First-principles data

Within HISS, CuGa3As2Te2 in P-4m2 (remark: doubtful) is found to have an electron effective mass of 0.09 m_e.